cobalt disilicide (CoSi₂) in #225, oxygen hopping between interstitial positions by PBEsol on rescaled r²SCAN geometries (remark: not checked against measurements; one hop wasn't confirmed by a DFT saddle, so a barrier may be higher) => migration barrier for 3D diffusion without ZPE correction 0.98 eV, 3D diffusion barrier with r2SCAN zero-point correction 0.97 eV